DFT results

| Crystal | Space group | Functional | Result |
|---|---|---|---|
| monoclinic Co2Ge3O8 | C2/m | r2SCAN+U shifted to the HSE06 gap | n (λ = 589 nm, E at 33° to a) 1.91; refractive index at 589 nm at 22° to the c axis 1.95; refractive index along the b axis at 589 nm 1.96 |
| triclinic Nd2As4O9 | P-1 | r²SCAN | As–O nearest-neighbor distance 1.72 Å; Nd–O nearest-neighbor distance 2.38 Å |
| orthorhombic Ca3Cu4Ge4 | Immm | r²SCAN | absorption cross section per unit volume of a small sphere in water from 400 to 700 nm 23 μm²/μm³; absorption cross section per unit volume of a small sphere in water from 700 to 1350 nm 10 μm²/μm³ |
| trigonal CsMgInCl6 | P312 | r2SCAN+rVV10 | normalized first moment of the occupied Cl 3p projected density of states about the VBM -1.03 eV |